Computed values

1. Bi₆ThTcO₈(NO₃)₈ (001) (Cm): r2SCAN+rVV10 surface energy 0.2 J/m2
2. Y₃ScGa₄O₁₂ (Ia-3): r²SCAN energy of formation -3.0 eV/atom
3. V₃Ni₁₀Si (111) (C2/m): r²SCAN surface energy 2.3 J/m2
4. InGaBr₃ (Pc): r2SCANh energy of formation -0.8 eV/atom
5. LiCaLaTeO₆ (Pc): HSE06 calculated band gap 5.6 eV
6. Zr₂Pb (10-10) (P6₃/mmc): r²SCAN surface energy 1.4 J/m2
7. Cr₂₂ReO₆₈(PO₄) (Pm): r2SCAN+rVV10 energy of formation -1.7 eV/atom
8. CsUO₃ (Pm-3m): r²SCAN energy of formation -3.1 eV/atom
9. Nb₃Te₂I₆ (P3m1): r2SCAN+D4 (remark: the magnetic order is undecided) largest atomic moment 0.32 μB, magnetisation 0.03 T, size of the spin polarisation at Fermi level 83 %, lead of parallel spins over the best other order 0.0 meV per magnetic atom
10. LiBaCuSiTe₄ (I-4), H at an interstitial site (Hᵢ): r2SCAN, against HSE06's band edges defect's donor level, below the conduction-band bottom 0.88 eV, defect's acceptor level, above the valence-band top 0.78 eV, defect's deepest level, from the nearer band edge 0.60 eV, formation energy of interstitial H⁺ at the valence-band top 1.12 eV
11. Zn₂GeSe₄ (I-4): r2SCAN+rVV10 volume 23 Å³/atom
12. Bi2Sn2S5 (P-3m1): the study of doping limits (r2SCAN+rVV10, against HSE06's band edges) p-type doping limit above the valence-band top 0.52 eV, n-type doping limit below the conduction-band bottom 0.44 eV
13. NaZn3GaTeSe4 (P212121): r2SCAN+rVV10 shear modulus 26 GPa, Young's modulus 66 GPa
14. PbSc₇In₇GeF₄₈ (P1): r2SCAN0 volume 16 Å³/atom
15. Sc₂NiRu (Fm-3m), neutral Ni monovacancy (V_Ni): r²SCAN change of the net moment by a vacancy -0.09 μB
16. CaY₂HfSe₆ (C2/m): an optimally tuned hybrid (PBE-based, with a spin-orbit correction) calculated excess of the least direct gap over the band gap, by the optimally tuned hybrid 0.63 eV
17. MgPt₃ (111) (Pm-3m): r²SCAN adsorption energy of whole H2O in r2SCAN -0.72 eV
18. BaLaMgSbO₆ (Pc): PBEsol volume 13 Å³/atom
19. MoZn₁₅ (P-6m2): r2SCAN+rVV10 volume 14 Å³/atom
20. Cu₁₁ZnGa₄ (Cm): RPBE (remark: relaxed again to a volume 8% larger than its try's) adsorption energy of H by RPBE -0.06 eV, adsorption energy of CH3 by RPBE 0.98 eV, adsorption energy of H less that of CH3 by RPBE -1.04 eV
21. RhIr2O6 (P42/mnm): r²SCAN (remark: the magnetic order is undecided) largest atomic moment 0.16 μB, magnetisation 0.00 T, size of the spin polarisation at Fermi level 0.00 %, lead of parallel spins over the best other order -2 meV per magnetic atom
22. Re₁₀OsC₃N₂ (P-6m2): r²SCAN density 18.87 g/cm³, energy above competing phases 23 meV/atom, cohesive energy 7.31 eV/atom, states at Fermi level 0.30 per eV per atom
23. Ba₂ZnTeO₆ (Fm-3m): HSE06 net moment 0.0 μB/atom
24. ZrPt8Si4 (I4/mmm): r²SCAN energy of formation -0.6 eV/atom